1. gaseous Mo(NtBu)Cl2, name: (tert-butylimido)dichloromolybdenum: ωB97M-V//ωB97X-D3(BJ) Mo 4d AO contribution to the ionized MO (vertical ionization) 71 %, Cl 3p AO contribution to the ionized MO (vertical ionization) 26 %, rms radius of the hole orbital for vertical ionization 1.6 Å
2. gaseous MoO2I, name: iododioxomolybdenum: ωB97M-V//ωB97X-D3(BJ) Mo 4d AO contribution to the ionized MO (vertical ionization) 58 %, O 2p AO contribution to the ionized MO (vertical ionization) 19 %, Mo 5s AO contribution to the ionized MO (vertical ionization) 14 %, share of the vertical-ionization hole orbital not accounted for by the isolated atoms' occupied shells 5 %, rms radius of the hole orbital for vertical ionization 1.5 Å
3. gaseous Mo(O)EtCl, name: chloro(ethyl)oxomolybdenum: ωB97M-V//ωB97X-D3(BJ) (remark: a ground state's spin is unsure) Mo 4d AO contribution to the ionized MO (vertical ionization) 78 %, Mo 5s AO contribution to the ionized MO (vertical ionization) 8 %, C 2p AO contribution to the ionized MO (vertical ionization) 5 %, rms radius of the hole orbital for vertical ionization 1.4 Å
4. gaseous Mo(CO)2(PH3), name: dicarbonyl(phosphine)molybdenum: ωB97M-V//ωB97X-D3(BJ) Mo 4d AO contribution to the ionized MO (vertical ionization) 75 %, O 2p AO contribution to the ionized MO (vertical ionization) 10 %, C 2p AO contribution to the ionized MO (vertical ionization) 7 %, H 1s AO contribution to the ionized MO (vertical ionization) 6 %, rms radius of the hole orbital for vertical ionization 1.7 Å
5. gaseous Mo(MeCp)2, name: bis(methylcyclopentadienyl)molybdenum: ωB97M-V//ωB97X-D3(BJ) Mo 4d AO contribution to the ionized MO (vertical ionization) 80 %, C 2p AO contribution to the ionized MO (vertical ionization) 19 %, rms radius of the hole orbital for vertical ionization 1.6 Å
6. gaseous MoH(CO)3, name: tricarbonylhydridomolybdenum: ωB97M-V//ωB97X-D3(BJ) Mo 4d AO contribution to the ionized MO (vertical ionization) 46 %, C 2p AO contribution to the ionized MO (vertical ionization) 16 %, H 1s AO contribution to the ionized MO (vertical ionization) 16 %, O 2p AO contribution to the ionized MO (vertical ionization) 14 %, rms radius of the hole orbital for vertical ionization 1.9 Å
7. gaseous MoO(Me-amd), name: (N,N'-dimethylacetamidinato)oxomolybdenum: ωB97M-V//ωB97X-D3(BJ) Mo 4d AO contribution to the ionized MO (vertical ionization) 36 %, Mo 5s AO contribution to the ionized MO (vertical ionization) 34 %, O 2p AO contribution to the ionized MO (vertical ionization) 19 %, share of the vertical-ionization hole orbital not accounted for by the isolated atoms' occupied shells 9 %, rms radius of the hole orbital for vertical ionization 1.7 Å
8. gaseous MoSF3, name: trifluorosulfidomolybdenum: ωB97M-V//ωB97X-D3(BJ) Mo 4d AO contribution to the ionized MO (vertical ionization) 57 %, S 3p AO contribution to the ionized MO (vertical ionization) 22 %, F 2p AO contribution to the ionized MO (vertical ionization) 16 %, share of the vertical-ionization hole orbital not accounted for by the isolated atoms' occupied shells 4 %, rms radius of the hole orbital for vertical ionization 1.5 Å
9. gaseous MoF4Cl, name: chlorotetrafluoromolybdenum: ωB97M-V//ωB97X-D3(BJ) Mo 4d AO contribution to the ionized MO (vertical ionization) 60 %, F 2p AO contribution to the ionized MO (vertical ionization) 22 %, Cl 3p AO contribution to the ionized MO (vertical ionization) 13 %, share of the vertical-ionization hole orbital not accounted for by the isolated atoms' occupied shells 5 %, rms radius of the hole orbital for vertical ionization 1.4 Å
10. gaseous Mo(iPrCp)2H2, name: dihydridobis(isopropylcyclopentadienyl)molybdenum: ωB97M-V//ωB97X-D3(BJ) Mo 4d AO contribution to the ionized MO (vertical ionization) 80 %, C 2p AO contribution to the ionized MO (vertical ionization) 18 %, rms radius of the hole orbital for vertical ionization 1.6 Å
11. gaseous MoO2(OEt), name: ethoxodioxomolybdenum: ωB97M-V//ωB97X-D3(BJ) Mo 4d AO contribution to the ionized MO (vertical ionization) 56 %, O 2p AO contribution to the ionized MO (vertical ionization) 20 %, Mo 5s AO contribution to the ionized MO (vertical ionization) 19 %, share of the vertical-ionization hole orbital not accounted for by the isolated atoms' occupied shells 6 %, rms radius of the hole orbital for vertical ionization 1.4 Å
12. gaseous MoF2(OH), name: difluoro(hydroxo)molybdenum: ωB97M-V//ωB97X-D3(BJ) Mo 4d AO contribution to the ionized MO (vertical ionization) 78 %, F 2p AO contribution to the ionized MO (vertical ionization) 18 %, rms radius of the hole orbital for vertical ionization 1.2 Å